We ran optB88-vdW//rev-vdW-DF2 on the reaction HI* → H* + I* on Al/Co-terminated CoAl(110) (remark: not checked against measurements) and found that its reaction energy (each species adsorbed separately) is -2.19 eV. When the neutral complex [Co(C2O4)(H2O)4] in water (octahedral, quartet, ligand bound by 2 carboxyl O; ligand, in any protonation state: oxalate) is calculated with B3LYP-D4/C-PCM with no outer waters, the bond length from Co to the ligand's carboxyl O is 2.069 Å, the shortest bond length from Co to water is 2.131 Å and the longest bond length from Co to water is 2.159 Å. When Ir(CH2CHCH2)3(a) → Ir(CH2CHCH2)2(a) + CH2CHCH2(a), IrAl(110), Al/Ir termination is calculated with harmonic transition-state theory on rev-vdW-DF2 (remark: this method missed its lab check on barriers; only an estimate, as no saddle converged), the log10 of the forward rate constant in s⁻¹ (200 °C) is 6.7, the log10 of the forward rate constant in s⁻¹ (300 °C) is 8.0, the log10 of the forward rate constant in s⁻¹ (400 °C) is 8.9 and the log10 of the reaction probability per collision from the gas (300 °C) is -4.1. We ran ωB97X-D3(BJ) on gaseous SF2 (name: sulfur difluoride) and found that its Hirshfeld charge on the S atom is 0.21 e and its Hirshfeld charge on each F atom is -0.11 e.